formula; symmetry; system; method; remark; highest Γ-point phonon frequency [1/cm]
AgLu2AsSe2; I-4m2; on the lattice of AgIn2AsSe2; optB88-vdW; without LO-TO splitting; 212